Relaxed structures from a DFT study of N on O's site near the interface of amorphous HfO2 on amorphous InGaZn4O7

They can include metastable forms and reference structures, such as a clean host or a free molecule. Learned potentials proposed many of the starting structures, and made any amorphous part.

A periodic cell (Ga22Hf80In22NO313Zn88, charge +4, net moment 1 μB), relaxed in HSE06:
526
Lattice="11 11 0 -11 11 0 0 0 26.5684" pbc="T T T"
O -6.625 8.637 0.088
O 3.051 6.546 0.624
O 0.21 7.245 0.614
O 4.405 8.709 0.551
O 2.932 17.481 0.621
O -0.076 18.156 0.596
In 1.405 2.493 0.841
Zn 2.042 8.248 0.908
O 6.518 8.662 0.918
O -4.234 8.964 0.862
O -1.319 9.491 0.873
In 1.461 13.525 0.86
O 9.485 9.494 0.969
Zn 0.065 10.865 0.983
Zn -0.044 21.801 0.992
Zn -3.69 7.095 1.076
O -9.222 9.994 1.221
Zn -3.473 17.769 1.163
O -4.869 5.556 1.307
Zn -8.209 8.384 1.324
O -4.853 16.438 1.307
O 1.403 4.482 1.4
N 5.333 8.392 1.45
O 1.795 10.029 1.366
O 5.31 11.036 1.404
Zn -5.189 12.816 1.438
Zn 5.809 12.892 1.442
O 1.285 15.487 1.449
O -5.871 10.984 1.497
In -3.072 10.523 1.562
In 7.696 10.454 1.67
Zn 4.3 5.59 1.825
Zn 4.358 16.994 1.938
O -0.246 1.579 2.003
Zn 3.405 10.959 1.971
O -0.201 12.611 1.991
Zn -7.752 11.025 2.065
Zn -0.9 7.93 2.189
Zn -0.875 18.934 2.245
O -3.287 12.448 2.314
Zn -5.499 9.145 2.41
O 7.669 12.389 2.404
O 2.634 12.756 2.437
O -8.484 12.796 2.471
O -5.858 14.357 2.485
O 5.287 14.319 2.569
O -2.175 4.073 2.696
Zn -4.146 4.399 2.708
Ga -1.802 2.306 2.793
O -2.604 7.202 2.765
O -6.822 7.835 2.785
Ga -1.767 13.347 2.783
O -2.23 15.093 2.757
Zn -4.207 15.308 2.804
O -2.596 18.189 2.804
Zn 1.374 5.162 3.145
Zn 1.422 16.18 3.204
O 3.352 5.535 3.516
Zn 5.314 8.712 3.495
O -3.986 9.919 3.534
O 6.965 9.81 3.618
O 3.397 16.452 3.622
Zn 0.885 1.811 3.697
O 0.032 6.442 3.682
Zn 0.957 12.774 3.667
In 3.652 14.202 3.718
O 0.064 17.469 3.7
In -7.382 14.094 3.764
O -0.778 9.134 3.913
O 4.042 10.272 3.853
O -7.089 10.597 3.949
O -0.729 20.128 3.968
In -2.025 5.659 4.131
In -2.058 16.688 4.182
Zn 5.762 11.282 4.295
O 1.653 3.529 4.376
Zn -2.862 8.627 4.414
Zn -5.271 11.173 4.359
O 1.672 14.481 4.376
O -1.087 1.828 4.514
O 2.134 8.245 4.465
O -1.07 12.819 4.488
Ga 3.664 18.119 4.486
O -3.97 4.832 4.638
O 2.185 19.329 4.63
Zn 8.292 8.771 4.66
Zn -0.922 10.899 4.717
O -4.051 15.946 4.668
Ga 0.33 7.907 4.765
Zn 10.179 10.904 4.776
Ga 0.409 18.882 4.817
Ga 3.302 6.784 4.881
O 1.305 11.248 5.03
O 4.958 12.998 4.978
O -6.02 13.084 5.027
O 4.952 7.595 5.058
Ga 2.699 9.937 5.062
O -9.752 11.296 5.106
Ga -8.276 10.031 5.169
Zn 6.307 14.308 5.498
Zn -4.703 14.407 5.551
O -2.765 7.154 5.655
O -5.967 7.382 5.66
O -2.771 18.171 5.736
Zn 0.919 4.598 5.871
O -1.043 4.904 5.875
Zn 0.984 15.604 5.897
O -1.019 15.89 5.852
Zn -1.512 3 6.115
Zn -4.538 6.101 6.09
O 8.862 10.305 6.091
O -2.125 10.365 6.12
Zn -1.466 13.993 6.107
O 2.352 5.939 6.25
O -5.003 10.835 6.33
O 5.97 10.768 6.295
Zn -4.538 17.246 6.273
O 2.228 16.973 6.416
O 0.061 7.858 6.574
Zn 5.202 8.937 6.644
Ga 1.19 12.289 6.606
O 0.017 18.873 6.599
Ga 1.149 1.321 6.67
O 7.71 13.32 6.708
O -3.276 13.387 6.721
Zn -5.663 8.965 6.758
O 3.263 9.482 6.772
Zn -6.365 12.243 6.755
Zn 4.669 12.245 6.757
O 0.408 2.96 6.927
O -7.627 9.618 6.859
Ga 7.633 11.413 6.913
Ga -3.343 11.476 6.927
O 0.444 13.923 6.898
O 5.311 15.449 6.887
O -5.666 15.566 6.937
In -1.616 6.537 7.33
In -1.527 17.472 7.327
Zn -0.834 9.543 7.391
O 2.849 12.079 7.361
O -8.19 12.155 7.426
Zn -0.812 20.498 7.431
Zn 3.647 16.22 7.497
Zn 3.651 5.168 7.614
O 0.023 0.283 7.693
O 0.109 11.264 7.682
Zn 1.805 18.428 7.716
Zn 1.69 7.47 7.757
O 5.883 7.599 7.85
O -3.411 5.485 7.985
O -3.244 16.347 8.026
O -4.686 8.308 8.35
Ga 2.664 10.4 8.414
In -4.415 14.595 8.434
In 6.513 14.627 8.447
Ga -8.342 10.415 8.457
O 5.25 12.932 8.497
O -5.786 12.994 8.481
Zn 0.586 3.858 8.73
O -0.257 5.623 8.693
O -1.631 8.355 8.747
O 7.63 11.119 8.712
O -3.337 11.229 8.736
Zn 0.681 14.857 8.695
O -0.204 16.596 8.716
O 3.222 6.759 8.779
O 1.398 9.096 8.826
O -1.641 19.337 8.8
O 1.409 20.062 8.778
O 2.637 15.079 8.924
O 3.452 17.858 8.901
O 2.551 4.067 8.957
Zn -7.716 13.284 9.213
Zn 3.341 13.29 9.215
Zn 4.498 8.159 9.33
Ga 0.199 0.89 9.431
Ga 0.281 11.901 9.418
Zn -6.386 8.317 9.469
O 4.216 10.114 9.489
In -4.204 17.419 9.5
In -4.268 6.428 9.625
O -6.83 10.222 9.604
Zn 5.766 11.388 9.577
Zn -5.269 11.505 9.597
O -0.365 2.556 9.815
In -3.324 9.317 9.801
O -9.008 11.698 9.827
O 2.088 11.715 9.789
O -0.248 13.575 9.803
In 7.95 9.42 9.978
O -5.654 15.926 10.03
O 5.35 15.861 10.026
In -0.091 8.966 10.325
Ga -0.698 5.95 10.438
O 10.056 10.833 10.364
O -0.89 10.896 10.364
Zn -2.755 12.324 10.432
O -3.662 14.094 10.411
O 7.379 14.141 10.403
Ga -0.677 16.913 10.445
In 0.056 19.945 10.399
In 3.284 5.472 10.474
O 6.271 8.151 10.52
Zn 8.255 12.406 10.491
In 3.297 16.463 10.474
O -4.936 7.968 10.85
O -2.534 17.12 10.841
O -2.543 6.125 10.855
O -6.964 13.086 11.042
O 0.523 7.155 11.064
O -4.114 10.965 11.082
O 6.978 11.021 11.123
O 4.091 13.046 11.05
O 0.607 18.076 11.054
Zn -5.454 14.35 11.365
Zn 5.581 14.32 11.382
O 3.81 7.283 11.484
O -2.066 8.884 11.482
In -7.666 10.963 11.538
In 3.366 10.96 11.508
Zn -2.538 4.291 11.633
Zn -2.561 15.258 11.591
O -1.885 19.849 11.626
O -0.518 4.576 11.676
O -0.568 15.547 11.696
Zn -0.211 2.649 11.776
Zn -0.209 13.619 11.761
O -9.401 9.755 11.917
O 1.607 9.859 11.937
Zn 2.114 8.005 12.095
O 2.306 15.572 12.094
O 3.751 17.857 12.104
O 2.391 4.69 12.18
Ga 5.324 8.04 12.224
Zn -1.571 10.641 12.24
Zn 2.11 18.909 12.209
Zn 9.518 10.674 12.308
O -1.918 12.61 12.272
O 9.122 12.624 12.325
Zn 2.772 13.646 12.416
Zn -8.248 13.675 12.426
O 4.812 9.759 12.506
Zn -2.627 18.325 12.538
Zn -2.658 7.394 12.552
Ga -5.809 7.93 12.576
O -6.292 9.708 12.578
Zn -4.639 10.779 12.938
O 1.028 1.831 12.973
Zn 6.399 10.851 12.982
O 1.037 12.84 12.985
Zn 0.554 5.515 13.084
Zn 0.54 16.446 13.085
O 6.515 7.076 13.243
O -5.87 15.01 13.181
O 5.171 15.008 13.171
O -4.416 7.037 13.417
O -7.27 11.912 13.453
O 3.791 11.908 13.461
O -2.828 15.114 13.519
O -2.78 4.137 13.553
Zn 3.504 16.109 13.615
O 1.501 7.174 13.717
Zn -9.899 10.868 13.737
Zn 1.06 10.888 13.698
Zn 3.475 4.966 13.822
O -4.469 12.615 13.775
O 6.6 12.655 13.816
Ga -2.747 13.288 13.83
O 1.399 18.11 13.802
O -1.369 6.678 13.858
O -0.785 9.992 13.867
Ga 8.324 13.318 13.901
Zn -4.509 16.127 13.893
O -1.406 17.653 13.884
O -0.743 21.003 13.939
Zn -4.487 5.094 13.971
Zn -0.185 8.158 14.303
O -3.837 9.606 14.294
O 7.188 9.608 14.291
O 2.924 3.13 14.437
O 2.985 14.18 14.41
Zn -0.234 19.132 14.352
O -0.057 4.3 14.632
Zn -6.903 10.235 14.616
Zn 4.085 10.268 14.623
O -0.085 15.267 14.649
O -6.467 8.19 14.735
Hf -6.194 13.197 14.704
Hf 4.838 13.244 14.689
O 4.51 8.259 14.79
O -8.791 9.701 14.895
O 2.18 9.768 14.927
Hf 1.078 2.668 15.007
Hf 1.149 13.711 14.989
O -1.731 12.539 15.161
O 9.401 12.595 15.206
Hf -1.734 16.269 15.349
Hf -1.694 5.299 15.358
Hf 2.597 7.742 15.427
Hf -2.252 10.346 15.367
Hf 8.771 10.328 15.401
O 3.121 16.748 15.433
Hf 2.588 18.702 15.443
O 3.065 5.765 15.515
Hf -4.484 7.858 15.53
Hf 6.492 7.898 15.472
O -3.761 16.939 15.517
O -3.711 5.916 15.609
O -9.985 11.829 15.616
O 0.953 11.899 15.632
O -6.216 11.662 16.026
O 4.794 11.707 16.031
O -5.953 14.757 16.047
O 5.135 14.781 16.042
O 0.648 7.942 16.135
O -2.512 8.355 16.098
O -2.507 19.361 16.1
O -2.773 3.794 16.234
O -2.844 14.794 16.222
O 0.657 18.963 16.185
O 7.567 11.508 16.521
O -0.74 10.015 16.611
O -3.443 11.45 16.58
O -0.746 21.013 16.67
O 1.786 3.297 16.818
O 1.84 14.331 16.815
Hf -9.671 10.261 16.894
Hf 1.314 10.3 16.876
O -5.605 6.564 17.021
O 5.402 6.57 17.018
O -5.111 9.091 17.032
O 5.923 9.108 17.011
Hf 3.406 15.627 17.106
O -1.193 17.04 17.13
Hf 3.354 4.6 17.174
O -1.16 6.044 17.156
O -8.084 8.767 17.202
O 2.904 8.764 17.218
Hf -2.267 13.091 17.195
Hf 8.761 13.098 17.224
Hf -4.435 15.729 17.347
Hf -4.392 4.738 17.368
Hf -0.908 8.067 17.437
Hf -0.906 19.044 17.471
Hf -5.139 11.054 17.686
Hf 5.878 11.078 17.652
O -0.759 14.518 18.027
O -0.747 3.518 18.095
O -9.05 11.686 18.114
O 1.944 11.715 18.098
Hf -6.516 7.924 18.195
Hf 4.504 7.936 18.173
O -0.833 1.046 18.307
O -0.869 12.046 18.303
O -3.769 13.822 18.307
O 7.264 13.886 18.324
O 2.973 17.219 18.298
O 3.001 6.219 18.36
Hf 0.911 2.291 18.533
Hf 0.903 13.315 18.505
O -6.115 15.244 18.508
O 4.896 15.268 18.499
O 0.323 9.401 18.645
O -3.336 16.779 18.721
O 0.331 20.402 18.673
O -3.31 5.827 18.76
O -2.239 8.66 18.921
O 4.75 9.892 18.947
O -2.243 19.665 18.941
O -6.28 9.871 18.98
O -3.525 11.232 19.047
O 7.516 11.299 18.985
O 2.334 3.794 19.201
Hf -1.444 5.105 19.194
O -5.918 12.471 19.227
O 5.109 12.5 19.207
O 2.318 14.791 19.225
Hf -1.478 16.077 19.167
O 0.351 6.88 19.4
O 0.307 17.876 19.362
Hf -1.634 10.601 19.562
Hf 9.374 10.616 19.564
O -5.358 7.42 19.843
O 5.654 7.453 19.853
Hf 1.862 16.686 20.045
Hf 1.891 5.686 20.081
Hf -6.813 14.197 20.091
Hf 4.186 14.236 20.079
Hf -3.329 7.673 20.283
Hf 7.666 7.708 20.314
Hf -3.804 12.956 20.294
Hf 7.208 13.004 20.268
O -2.363 3.651 20.406
Hf 1.068 8.745 20.366
O -2.361 14.6 20.353
Hf 1.043 19.744 20.39
O 0.629 1.992 20.545
Hf 4.347 10.975 20.526
O 0.618 12.99 20.519
O -8.616 10.274 20.642
O 2.402 10.294 20.566
Hf -6.659 10.951 20.572
O 2.759 18.57 20.602
O -0.046 4.676 20.75
O 2.776 7.569 20.651
O -0.078 15.666 20.716
O 8.97 12.133 20.831
O -1.983 6.41 20.92
O -2.027 12.093 20.857
O -2.043 17.381 20.919
O -0.109 10.319 21.062
O -5.102 14.396 21.098
O 5.899 14.398 21.116
O -0.146 21.328 21.076
O 3.574 4.971 21.199
O -7.681 12.644 21.206
O 3.328 12.662 21.167
O 3.58 16.019 21.171
O -2.616 9.493 21.313
O 8.322 9.527 21.301
O -4.853 11.503 21.435
O 6.179 11.512 21.392
Hf -0.999 2.725 21.573
Hf -1.012 13.712 21.557
Hf -6.306 7.385 21.667
Hf 4.691 7.412 21.671
Hf 1.582 11.707 21.813
O -6.284 9.428 21.911
O 4.733 9.468 21.883
Hf -9.437 11.696 21.863
O -0.028 7.982 22.128
O -0.108 18.978 22.108
O -4.269 7.972 22.16
O 6.7 8.001 22.219
O 1.383 16.96 22.294
Hf -0.737 5.873 22.415
O 1.424 5.966 22.364
Hf -0.765 16.864 22.404
Hf 6.623 10.074 22.639
O -5.257 5.892 22.667
O 5.722 5.892 22.67
Hf -4.396 10.028 22.704
O -3.141 13.531 22.659
O 7.868 13.522 22.706
Hf -1.115 9.867 22.843
Hf -4.462 15.057 22.938
Hf 6.561 15.081 22.947
Hf -1.084 20.878 22.902
O -0.188 1.155 22.957
O 1.765 3.273 22.995
O 1.671 9.729 23.035
O -0.14 12.144 22.956
O 1.768 14.301 23.001
Hf 2.993 4.688 23.135
O -9.513 9.732 23.09
Hf 2.967 15.746 23.116
O -0.684 3.935 23.202
O -0.703 14.932 23.179
O 3.536 18.269 23.348
O -2.698 5.508 23.407
O 3.572 7.334 23.372
O -2.73 16.506 23.432
Hf 1.546 7.734 23.508
O 8.279 10.909 23.538
Hf 1.497 18.702 23.491
O -2.711 10.876 23.566
O -6.364 14.474 23.625
O 4.63 14.526 23.627
O -8.703 11.981 23.832
O 2.387 12.018 23.765
O -2.14 8.285 23.854
O -2.266 19.349 23.885
Hf -3.875 7.076 24.096
Hf -3.89 18.05 24.096
O -5.283 11.586 24.227
O 5.726 11.559 24.219
Hf 0.538 2.473 24.477
O -4.925 8.888 24.489
Hf 0.52 13.519 24.473
O -0.077 17.753 24.516
O 0.048 6.734 24.6
Hf -3.249 12.506 24.634
Hf 7.788 12.53 24.63
O 5.715 8.714 24.687
O -0.15 9.63 24.758
Hf -6.979 12.877 24.827
Hf 3.997 12.987 24.823
O 2.421 16.704 24.844
Zn -1.866 4.178 24.874
O 2.59 5.737 24.874
O -3.82 14.57 24.933
O 7.188 14.601 24.949
Zn -1.873 15.148 24.871
O -0.288 20.714 24.858
Hf 1.824 10.505 24.98
O -1.466 2.126 25.129
Hf -9.2 10.428 25.108
O -1.471 13.118 25.089
O 5.606 6.059 25.284
O -5.389 6.153 25.261
O 2.126 19.399 25.292
Hf -7.098 7.167 25.447
Hf 4.058 7.239 25.399
O 2.315 8.504 25.362
O 2.377 2.933 25.605
O 2.396 13.938 25.616
O -0.023 4.133 25.733
Hf -1.145 8.103 25.665
O -0.034 15.139 25.726
Hf -1.197 19.117 25.695
O -7.345 11.042 25.754
O 3.645 11.094 25.792
O -2.743 6.926 25.93
Hf 5.536 10.361 25.937
O -2.84 17.971 25.945
Hf -5.443 10.2 26.018
O 0.789 11.947 26.013
O 0.752 0.926 26.064
Zn -5.085 15.325 26.222
Zn 5.927 15.429 26.233
Hf 1.152 5.607 26.307
O 7.344 11.218 26.253
O -3.716 11.387 26.299
O 5.15 13.604 26.319
O -5.91 13.566 26.352
Hf 1.057 16.68 26.39
